Compound, Space group, Functional, Calculated band gap [eV]
Pt5Zn, C2/m, HSE06, 0.00
In2Al4Se3S3, Cm, r2SCAN+D3(BJ), 1.90